SiC (P63mc), N on Si's site at the quadruple Shockley stacking fault (4,4) on (0001), 4H polytype, Zhdanov numbers counted towards the Si face, charge +1, relative to its cubic site in the bulk on the polar fault's lower-energy side
functional: r2SCAN (VASP)
remark: not checked against measurements; uncertain by about 0.01 eV from the potential step across the fault
E_site (hexagonal stacking, 0.9 Å from the fault midplane toward the anion face): 0.179 eV
site energy ΔE in a cubic stacking environment, 1.6 Å from the centre of the planar defect towards the cation-terminated face: 0.107 eV
relative defect energy ΔE at a cubic (k) site 3.5 Å from the fault mid-plane towards the anion-polar face: 0.122 eV
site energy ΔE in a cubic stacking environment, 4.1 Å from the centre of the planar defect towards the cation-terminated face: 0.176 eV
site energy at 14.2 Å from the fault center toward the cation face (hexagonal stacking): 0.315 eV

Si (#227), S substituting for Si at an extrinsic stacking fault (ESF) on (111), charge state 0, relative to its bulk site
functional: PBEsol on rescaled r2SCAN geometries (VASP)
remark: not checked against measurements
site energy at 1.2 Å from the fault center (cubic stacking): -0.070 eV
site energy at 2.0 Å from the fault center (hexagonal stacking): 0.051 eV
site energy at 5.1 Å from the fault center (cubic stacking): -0.094 eV

Al (#225), Al-site La at the (111) ISF, ΔE = E(site) − E(bulk site)
functional: r2SCAN (VASP)
remark: not checked against measurements
site energy at 1.2 Å from the fault center (hexagonal stacking): -0.482 eV
site energy at 3.5 Å from the fault center (cubic stacking): -0.259 eV
site energy at 5.8 Å from the fault center (cubic stacking): 0.019 eV
site energy at 10.4 Å from the fault center (cubic stacking): -0.005 eV

InP (#216), Mg_In at the (111) CTB, rotational twin, q = -1, referenced to the corresponding bulk site on the polar fault's low-energy side
functional: HSE06 on r2SCAN geometries (VASP)
remark: not checked against measurements; uncertain by about 0.005 eV from the potential step across the fault
E_site (hexagonal stacking, 1.3 Å from the fault midplane toward the anion face): -0.002 eV
site energy ΔE in a cubic stacking environment, 2.1 Å from the centre of the planar defect towards the cation-terminated face: 0.011 eV
relative defect energy ΔE at a cubic (k) site 4.7 Å from the fault mid-plane towards the anion-polar face: -0.003 eV

GaAs (#216), carbon on a gallium site at an antiphase domain boundary lying on (110), laterally shifted from the ideal geometry, q = +1, referenced to the corresponding bulk site
functional: r2SCAN (VASP)
remark: not checked against measurements; the reference site may not be converged
segregation energy at a site with 1 gallium and 3 arsenic neighbours, 0.9 Å from the fault centre: -0.837 eV
segregation energy at a site with 4 arsenic neighbours, 3.0 Å from the fault centre: 0.076 eV
segregation energy at a site with 4 arsenic neighbours, 5.0 Å from the fault centre: -0.090 eV
segregation energy at a site with 4 arsenic neighbours, 7.0 Å from the fault centre: 0.079 eV

Ge (Fd-3m), In on Ge's site at the coherent twin boundary on (111), charge 0, with its carrier, as in a heavily doped crystal, relative to its site in the bulk
functional: HSE06 on r2SCAN geometries (VASP)
remark: not checked against measurements; the cell has little or no gap
site energy at 1.2 Å from the fault center (hexagonal stacking): -0.045 eV
site energy at 2.1 Å from the fault center (cubic stacking): -0.024 eV

GaP (#216), Ca_Ga at the (111) CTB, rotational twin, q = -1, referenced to the corresponding bulk site on the polar fault's low-energy side
functional: r2SCAN (VASP)
remark: not checked against measurements; uncertain by about 0.005 eV from the potential step across the fault
E_site (hexagonal stacking, 1.2 Å from the fault midplane toward the anion face): -0.058 eV
site energy ΔE in a cubic stacking environment, 2.0 Å from the centre of the planar defect towards the cation-terminated face: -0.126 eV
relative defect energy ΔE at a cubic (k) site 4.3 Å from the fault mid-plane towards the anion-polar face: 0.016 eV
site energy ΔE in a cubic stacking environment, 5.1 Å from the centre of the planar defect towards the cation-terminated face: 0.005 eV
relative defect energy ΔE at a cubic (k) site 7.5 Å from the fault mid-plane towards the anion-polar face: 0.004 eV

Ni (#225), Cd impurity on the (111) surface, close-packed B step (triangular riser) of the non-reconstructed (332) vicinal face, 11.3 Å terrace width, Cd line density 1 per 7.3 Å of step, reference state: Cd dopant in a topmost-layer Ni site midway across the terrace
functional: DFT-PBEsol
remark: not checked against measurements
substitutional site energy at a step-edge Ni position: -0.37 eV
E_site (solute replacing top-layer Ni at the step foot): 1.08 eV
energy of the adatom site at the step, with the extra Ni atom at its bulk chemical potential: -0.28 eV
site energy of the solute adsorbed on the terrace, with a bulk reservoir for the extra nickel atom: 0.25 eV

Al3Sc (#221), Al vacancy at an APB lying on the (111) plane, displacement vector 1/2[1-10], relative to its bulk site
functional: RPBE on rescaled r2SCAN geometries (VASP)
remark: not checked against measurements
segregation energy at a site with 8 aluminum and 4 scandium neighbours, 1.1 Å from the fault centre: 0.293 eV
segregation energy at a site with 9 aluminum and 3 scandium neighbours, 1.1 Å from the fault centre: -0.233 eV

Ru (Fm-3m), interstitial N at the intrinsic stacking fault on (111), relative to its lowest site in the bulk
functional: RPBE on rescaled r2SCAN geometries (VASP)
remark: not checked against measurements
segregation energy at a site with 6 ruthenium neighbours, 2.3 Å from the fault centre: 0.952 eV
segregation energy at a site with 6 ruthenium neighbours, 4.3 Å from the fault centre: 0.098 eV